Ba4AsPO (Cmcm) by r2SCAN+rVV10 => elastic constant C11 78.4 GPa, elastic constant C12 26.1 GPa, elastic constant C13 34.7 GPa, elastic constant C22 75.8 GPa, elastic constant C23 25.1 GPa, elastic constant C33 78.6 GPa
intermetallic Y2PdSn3 (Cm) by DFT (r2SCAN) => elastic constant C46 -17.3 GPa